compound & symmetry & case & theory & ionization energy [eV] \\
\hline
tetragonal LiCuS (lithium copper sulfide) & P4_2/mmc, tetragonal & (101)-oriented surface, 12.7 Å film & HSE06+D4 & 4.13 \\
rhombohedral LaAgO2 (lanthanum silver oxide) & R-3m, rhombohedral & (11-20)-oriented surface, 5.8 Å film & PBE+D3 & 3.93 \\
monoclinic ordered PbS0.5Te0.5 & C2/m, monoclinic & (010)-oriented surface, 11.0 Å film & PBE & 4.44 \\
trigonal GaInAsSb & P3m1, trigonal & (11-20)-oriented surface, 8.7 Å film & PBE & 4.89 \\